Simulation summary

SevenNet-l3i5 (machine-learned potential) run on Sr2RuNbO6 (I4/m) (remark: without LO-TO splitting) finished: highest Γ-point phonon frequency = 728 cm⁻¹
PBE run on HfTaTi2Si4 (Pmm2) finished: E_f = -0.42 eV/atom